Computed values

1. a-In–Ga–Zn–O with cation ratio In:Ga:Zn = 2:1:1, 36 In atoms, quenched structure 6, no defects: r2SCAN meta-GGA (remark: not checked against measurements; a learned potential made the glass) initial-state σ(ΔE$_{B}$) of In 1s across atoms 0.29 eV, minimum initial-state ΔBE(In 1s) referenced to the average BE -0.73 eV, highest initial-state In 1s core-level shift (CLS) with respect to the atoms' mean binding energy 0.46 eV
2. a-In–Ga–Zn–O with cation ratio In:Ga:Zn = 3:1:1, 42 In atoms, quenched structure 4, no defects: r2SCAN meta-GGA (remark: not checked against measurements; a learned potential made the glass) initial-state σ(ΔE$_{B}$) of In 1s across atoms 0.25 eV, minimum initial-state ΔBE(In 1s) referenced to the average BE -0.44 eV, highest initial-state In 1s core-level shift (CLS) with respect to the atoms' mean binding energy 0.43 eV
3. amorphous In2O3, 72 In atoms, defect-free, quenched sample 2: r2SCAN meta-GGA (remark: not checked against measurements; a learned potential made the glass) initial-state σ(ΔE$_{B}$) of In 1s across atoms 0.24 eV, minimum initial-state ΔBE(In 1s) referenced to the average BE -0.58 eV, highest initial-state In 1s core-level shift (CLS) with respect to the atoms' mean binding energy 0.56 eV
4. amorphous InGaZnO$_{4}$ quenched at 270 K/ps, 24 In atoms, quenched structure 1, no defects: r2SCAN meta-GGA (remark: not checked against measurements; a learned potential made the glass) initial-state σ(ΔE$_{B}$) of In 1s across atoms 0.20 eV, minimum initial-state ΔBE(In 1s) referenced to the average BE -0.31 eV, highest initial-state In 1s core-level shift (CLS) with respect to the atoms' mean binding energy 0.61 eV
5. non-crystalline In-Zn oxide of metal composition In:Zn = 1:1, 36 In atoms, quenched structure 1, no defects: r2SCAN meta-GGA (remark: not checked against measurements; a learned potential made the glass) initial-state σ(ΔE$_{B}$) of In 1s across atoms 0.24 eV, minimum initial-state ΔBE(In 1s) referenced to the average BE -0.63 eV, highest initial-state In 1s core-level shift (CLS) with respect to the atoms' mean binding energy 0.45 eV
6. a-In–Ga–Zn–O with cation ratio In:Ga:Zn = 1:3:2, 12 In atoms, quenched structure 1, no defects: r2SCAN meta-GGA (remark: not checked against measurements; a learned potential made the glass) initial-state σ(ΔE$_{B}$) of In 1s across atoms 0.29 eV, minimum initial-state ΔBE(In 1s) referenced to the average BE -0.59 eV, highest initial-state In 1s core-level shift (CLS) with respect to the atoms' mean binding energy 0.40 eV
7. non-crystalline In-Ga oxide of metal composition In:Ga = 1:5, 12 In atoms, quenched structure 2, no defects: r2SCAN meta-GGA (remark: not checked against measurements; a learned potential made the glass) initial-state σ(ΔE$_{B}$) of In 1s across atoms 0.22 eV, minimum initial-state ΔBE(In 1s) referenced to the average BE -0.42 eV, highest initial-state In 1s core-level shift (CLS) with respect to the atoms' mean binding energy 0.40 eV
8. a-In–Ga–Zn–O with cation ratio In:Ga:Zn = 1:1:2, 18 In atoms, quenched structure 2, no defects: r2SCAN meta-GGA (remark: not checked against measurements; a learned potential made the glass) initial-state σ(ΔE$_{B}$) of In 1s across atoms 0.27 eV, minimum initial-state ΔBE(In 1s) referenced to the average BE -0.38 eV, highest initial-state In 1s core-level shift (CLS) with respect to the atoms' mean binding energy 0.48 eV
9. a-In–Ga–Zn–O with cation ratio In:Ga:Zn = 5:1:6, 30 In atoms, quenched structure 3, no defects: r2SCAN meta-GGA (remark: not checked against measurements; a learned potential made the glass) initial-state σ(ΔE$_{B}$) of In 1s across atoms 0.24 eV, minimum initial-state ΔBE(In 1s) referenced to the average BE -0.62 eV, highest initial-state In 1s core-level shift (CLS) with respect to the atoms' mean binding energy 0.46 eV